Simulation summary

HSE06 hybrid DFT gives a Mg atom occupying an Al lattice site in rhombohedral LaAlO$_{3}$ in R$\bar{3}$c (remark: r2SCAN misplaces the host's 4f levels; a lower state may be missing; a charge may not be stable; the carriers may be the host's own; the host's gap may be too narrow; not checked against measurements) a transition level above valence band (+1/0) of 0.35 eV and a transition level below conduction band (+1/0) of 5.13 eV. r2SCAN with HSE06 band edges gives an Ir atom occupying a Zn lattice site in zinc blende ZnS in F$\bar{4}$3m (remark: spin-orbit coupling matters here, and is left out; less sure for a partly filled d or f shell; the host's gap may be too narrow) a transition level above valence band (+2/+1) of 0.49 eV, a transition level below conduction band (+2/+1) of 2.89 eV, a transition level above valence band (+1/0) of 1.07 eV, a transition level below conduction band (+1/0) of 2.30 eV, a transition level above valence band (0/-1) of 2.56 eV and a transition level below conduction band (0/-1) of 0.82 eV. DD-RSH-CAM gives an As atom occupying a Mg lattice site in ordered Mg$_{0.25}$Zn$_{0.75}$Se in P$\bar{4}$3m (ordered alloy) a transition level above valence band (+3/+2) of 0.38 eV, a transition level below conduction band (+3/+2) of 2.99 eV, a transition level above valence band (+2/+1) of 0.76 eV, a transition level below conduction band (+2/+1) of 2.61 eV, a transition level above valence band (+1/0) of 2.25 eV and a transition level below conduction band (+1/0) of 1.12 eV. HSE06 on r2SCAN geometries predicts that interstitial Y in OH-containing a-SiO$_{2}$ at one OH group per six Si (averaged over the lowest-energy site in each cell) (remark: not checked against measurements; the glass is a bond-switching model) has a transition level above valence band (+3/+1) of 2.58 eV and a transition level above valence band (+1/0) of 6.26 eV. HSE06 hybrid DFT gives the In–Ni complex (In$_{\mathrm{Si}}$–Ni$_{\mathrm{i}}$) in c-Si (net magnetization 1 μB (q = 0), 0 μB (q = -1), metastable geometry for q = 0) a transition level above valence band (0/-1) of 0.27 eV and a transition level below conduction band (0/-1) of 0.88 eV. G₀W₀@r2SCAN + r2SCAN relaxation energies gives Ag at an interstitial site in Aurivillius-phase SrBi$_{2}$Ta$_{2}$O$_{9}$ in Cmc2$_{1}$ (remark: a lower state may be missing; less sure for a partly filled d or f shell; a charge may not be stable; the host's gap is unsure; not converged with the cell's size; not checked against measurements) a transition level above valence band (+3/+2) of 1.06 eV and a transition level above valence band (+2/+1) of 1.01 eV. HSE06 hybrid DFT predicts that the La–F complex (La$_{\mathrm{Ca}}$–F$_{\mathrm{i}}$) in CaF$_{2}$ in Fm$\bar{3}$m (minimum-energy configuration at every charge state) (remark: not checked against measurements) has a transition level above valence band (+1/0) of 1.24 eV, a pressure coefficient of the transition level's height above the valence band (+1/0) of -16 meV/GPa and a pressure coefficient of the transition level's depth below the conduction band (+1/0) of 92 meV/GPa. DD-r2SCAN gives an O interstitial in A-La$_{2}$O$_{3}$ (spin magnetic moments of 1 and 0 μB in charge states +1 and 0, respectively) (remark: one charge is never the lowest (negative U); the host itself traps this carrier about as well) a transition level above valence band (+1/0) of 0.93 eV and a transition level below conduction band (+1/0) of 5.11 eV. HSE06 hybrid DFT gives a Ta atom occupying a Hf lattice site in ordered Hf$_{0.5}$Zr$_{0.5}$O$_{2}$ in Pc (spin magnetic moments of 0 and 1 μB in charge states +1 and 0, respectively) a transition level above valence band (+1/0) of 4.66 eV and a transition level below conduction band (+1/0) of 0.96 eV. DD-r2SCAN predicts that the As–P complex (As$_{\mathrm{Si}}$–P$_{\mathrm{Si}}$) in 4H-SiC in P6$_{3}$mc (minimum-energy configuration at every charge state) (remark: the pair may not be bound; its two charges lie on unlike sites or axes; not checked against measurements) has a transition level above valence band (+2/0) of 2.98 eV, a pressure coefficient of the transition level's height above the valence band (+2/0) of 19 meV/GPa and a pressure coefficient of the transition level's depth below the conduction band (+2/0) of -16 meV/GPa. HSE06 hybrid DFT predicts that the Hf–vacancy complex (Hf$_{\mathrm{Al}}$–V$_{\mathrm{Al}}$) in α-Al$_{2}$O$_{3}$ (minimum-energy configuration at every charge state) (remark: not checked against measurements) has a transition level above valence band (0/-1) of 1.55 eV, a pressure coefficient of the transition level's height above the valence band (0/-1) of 1 meV/GPa and a pressure coefficient of the transition level's depth below the conduction band (0/-1) of 50 meV/GPa. HISS gives the Zn–vacancy complex (Zn$_{\mathrm{Al}}$–V$_{\mathrm{N}}$) in wurtzite AlN (spin magnetic moments of 1 and 0 μB in charge states +1 and 0, respectively) (remark: this method missed its lab check) a transition level above valence band (+1/0) of 2.02 eV and a transition level below conduction band (+1/0) of 4.60 eV. DD-r2SCAN gives the Fe–S complex (Fe$_{\mathrm{Ga}}$–S$_{\mathrm{O}}$) in β-Ga$_{2}$O$_{3}$ (minimum-energy configuration at every charge state) (remark: not checked against measurements) a transition level above valence band (+2/0) of 2.23 eV, a pressure coefficient of the transition level's height above the valence band (+2/0) of 2 meV/GPa and a pressure coefficient of the transition level's depth below the conduction band (+2/0) of 43 meV/GPa. r2SCAN meta-GGA predicts that the Cu–H complex (Cu$_{\mathrm{Ga}}$–H$_{\mathrm{i}}$) in zinc blende GaAs (spin magnetic moments of 1 and 0 μB in charge states 0 and -1, respectively) (remark: depends on the cell's size; this method missed its lab check) has a transition level above valence band (0/-1) of 0.15 eV and a transition level below conduction band (0/-1) of 0.81 eV. r2SCAN meta-GGA predicts that the Sr–vacancy complex (Sr$_{\mathrm{Hf}}$–V$_{\mathrm{O}}$) in m-HfO$_{2}$ (O site in a shell of 3 Hf, mean radius 2.08 Å, charge states -1 and -2 with net moments of 1 μB and 0 μB respectively) (remark: this method missed its lab check) has a transition level above valence band (-1/-2) of 4.20 eV and a transition level below conduction band (-1/-2) of 0.39 eV. HSE06 hybrid DFT predicts that the Zr–O complex (Zr$_{\mathrm{Y}}$–O$_{\mathrm{i}}$) in cubic Y$_{2}$O$_{3}$ in Ia$\bar{3}$ (minimum-energy configuration at every charge state) (remark: not checked against measurements) has a transition level above valence band (-1/-2) of 5.59 eV, a pressure coefficient of the transition level's height above the valence band (-1/-2) of 24 meV/GPa and a pressure coefficient of the transition level's depth below the conduction band (-1/-2) of 5 meV/GPa.